At the DFT-PBE level, the (010) surface plane of Cu₃In₂O₆Y (C2/m, no. 12) (15.2 Å film) (remark: doubtful: it includes the strain energy of another functional's geometry) shows an E_surf of 0.8 J m-2. At the DFT (LDA) level, a neutral vacant molybdenum site (site 4 of 5) in Mo₅N₈W₃ (Pm, no. 6) (32-atom cell, from the pure elements) shows an energy of formation of 1.0 eV. At the DFT-r2SCAN level, a neutral vacant yttrium site in a sheet of CIY (24-atom cell) (remark: doubtful) shows a vacuum work function of 5.2 eV. According to DFT-PBEsol, the (100) surface plane of epsilon-Cu₃Sn (Pmmn, no. 59) (8.5 Å film) has a mean nearest-neighbour distance of 2.600 Å, a vertical distance between the film's topmost and bottommost nuclei of 6.787 Å and a shortest interatomic distance d_min of 2.555 Å. At the DFT-PBE level, a (110) film of CInNZr (about 9 Å thick (on the ordered crystal's own axes), with Al for the outermost In) shows a density of states within about 0.2 eV of the Fermi energy of 0.229 states/eV per atom. According to DFT (LDA), a neutral vacant tin site (9-fold site) in ferroelectric PS₃Sn (40-atom cell, from the pure elements) (remark: doubtful: it includes the strain energy of another functional's geometry) has an energy of formation of 2.6 eV. At the BLYP level, F substituting for N in Ti2CN (R-3m) (1 in 7) shows a density of states within about 0.4 eV of the Fermi energy of 0.338 states/eV per atom. At the DFT-PBEsol level, the (11-20) surface plane of HfN₂Ta (P-6m2, no. 187) (7.5 Å film) shows a density of states within about 0.2 eV of the Fermi energy of 0.542 states/eV per atom.